DFT results

When KLiBeF$_4$ (No. 173) is calculated with r2SCAN meta-GGA (remark: signs depend on the cell's orientation), the d$_{33}$ (SHG) is 0.17 pm/V and the d$_{31}$ (SHG) is -0.10 pm/V.
We ran r2SCAN meta-GGA on CaAl$_2$O(BO$_3$)$_2$ (No. 167) and found that its vibrational free energy F$_{vib}$ at T = 50 K is 102 meV/atom, its vibrational free energy F$_{vib}$ at T = 100 K is 101 meV/atom, its vibrational free energy F$_{vib}$ at T = 200 K is 95 meV/atom, its vibrational free energy F$_{vib}$ at T = 298 K is 82 meV/atom, its vibrational free energy F$_{vib}$ at T = 600 K is 15 meV/atom and its vibrational free energy F$_{vib}$ at T = 1000 K is -124 meV/atom.
When 1T-zirconium disulfide (at 300 K) is calculated with r2SCAN+rVV10, the median speed of the phonons responsible for heat conduction along the easiest heat-flow direction is 3.1 km s⁻¹ and the median heat-carrier lifetime in the most thermally conductive direction is 17 ps.
When ordered In$_{0.5}$Al$_{0.5}$Se (No. 140) is calculated with r2SCAN+rVV10, the first moment of the normalized indium partial phonon density of states is 77 cm^-1, the first moment of the normalized aluminum partial phonon density of states is 316 cm^-1 and the first moment of the normalized selenium partial phonon density of states is 140 cm^-1.